First-principles data

Crystal, Space group, Case, Functional, Remark, Substitution energy [eV]
ScF3, Pm-3m, "H substituting for F, 1 in 24", LDA, doubtful: it includes the strain energy of another functional's geometry, 5.29
hexagonal HfNbN2, P-6m2, "P incorporated on the N sublattice (P_N) (next to 3 Hf and 3 Nb), 1 in 24", r²SCAN+SOC, doubtful: it includes the strain energy of another functional's geometry, 3.59
rhombohedral Sb4Te3, R-3m, "S incorporated on the Te sublattice (S_Te) (3-fold site), 1 in 12", PBEsol, -, -0.01
monoclinic In5N2As3, Cm, "Si incorporated on the N sublattice (Si_N), 1 in 6", WC, doubtful: it includes the strain energy of another functional's geometry, 0.93
C15 ZrMo2, -, "vanadium incorporated on the Zr sublattice, 1 in 8", r2SCAN, -, 1.62
Pt3Au2, P-3m1, "Cu substituting for Au, 1 in 14", HSE06, doubtful: it includes the strain energy of another functional's geometry, -0.64
triclinic ZrSn3SSe7, P1, "Te incorporated on the Se sublattice (Te_Se) (site 1 of 7), 1 in 14", HSE06+D3(BJ), -, 0.82
trigonal Nb2Pt3S8Se2, P-3m1, "Bi incorporated on the Se sublattice (Bi_Se), 1 in 6", OFR2, doubtful: it includes the strain energy of another functional's geometry, 0.80
MAX-phase Ti2AlN, -, "Cr incorporated on the Ti sublattice (Cr_Ti), 1 in 16", PBEsol, -, 1.80
NiAs-type AlAs, P63/mmc, "Ta substituting for Al, 1 in 18", optB88-vdW, doubtful: it includes the strain energy of another functional's geometry, 0.45
monoclinic Nb4IrPd3Si4, Pm, "Ta incorporated on the Nb sublattice (Ta_Nb) (site 3 of 4), 1 in 8", r2SCAN, -, 0.24
cubic MoPtNi4, F-43m, "Zn incorporated on the Ni sublattice (Zn_Ni), 1 in 16", LDA, doubtful: it includes the strain energy of another functional's geometry, 0.03
tetragonal CaAgF4, I4/mcm, "Br incorporated on the F sublattice (Br_F), 1 in 16", MS0, doubtful: it includes the strain energy of another functional's geometry, 2.82
orthorhombic LaCuHf2N4, Cmcm, "Sr incorporated on the La sublattice (Sr_La), 1 in 6", r²SCAN+D3(BJ)-ATM, -, 1.79
trigonal Ga5Al3N5P3, P3m1, "Ge incorporated on the Ga sublattice (Ge_Ga) (site 4 of 5), 1 in 15", r²SCAN+SOC, -, 1.60
Sr2PtNSb, P4/mmm, "Ca substituting for Sr, 1 in 12", PBEsol, -, 0.11
tetragonal Ni3AgCu2Sn2, P-4m2, "Pt incorporated on the Ag sublattice (Pt_Ag), 1 in 4", PBEsol, -, -1.07
tetragonal zircon bismuth vanadium tetraoxide, -, "Ga incorporated on the vanadium sublattice (Ga_V), 1 in 6", BEEF-vdW, -, 6.36
Tl2Pd3Se4, Fmmm, "In substituting for Tl, 1 in 8", optPBE-vdW, -, 0.28
tetragonal LaLuCu2O2Se2, P4mm, "As incorporated on the Se sublattice (As_Se) (site 2 of 2), 1 in 8", SOGGA11, doubtful: it includes the strain energy of another functional's geometry, 1.15
Ti5Ni7, P-3m1, "Al substituting for Ni (12-fold site), 1 in 21", r2SCAN, -, -0.51
LN-type zinc metatitanate, -, "Ni incorporated on the Ti sublattice (Ni_Ti), 1 in 8", HSE06, -, 8.43
orthorhombic ScRhGe, Pnma, "Hf incorporated on the Sc sublattice (Hf_Sc), 1 in 8", vdW-DF3-opt2, doubtful: it includes the strain energy of another functional's geometry, 0.36
trigonal NbSn4S8Se2, P-3m1, "Bi incorporated on the Se sublattice (Bi_Se), 1 in 6", r²SCAN+D3(BJ), "doubtful: the cells may differ in a second way, such as a distortion that only some of them made, so their differences needn't come from the stated change", 1.51
Cu2ZnSnS4, I-42m, "Pd substituting for Zn, 1 in 4", MACE-MPA-0 (machine-learned potential), -, 1.53
TaSnS3Se, P3m1, "Cl substituting for S (site 2 of 3), 1 in 12", r²SCAN+D3(BJ)-ATM, -, 0.14
2H-MoTe2, P63/mmc, "Hf substituting for Mo, 1 in 8", r²SCAN+rVV10, -, -0.68
rock-salt ScS, Fm-3m, "B substituting for S, 1 in 16", PBEsol, doubtful, 2.37
monoclinic LaPbO2Cl, P2_1/m, "Zr incorporated on the La sublattice (Zr_La), 1 in 6", HSE06, doubtful: it includes the strain energy of another functional's geometry, 2.36
MgCd5Te6, P-4m2, "As substituting for Te (site 1 of 3), 1 in 12", optPBE-vdW, doubtful: it includes the strain energy of another functional's geometry, 1.50
Pb2As3O6Br, P21/m, "S substituting for Br, 1 in 4", r2SCAN, -, 2.79
L1₁-ordered PtCu, -, "In incorporated on the Pt sublattice (In_Pt), 1 in 16", PET-MAD-S 1.6 (machine-learned potential), -, 0.06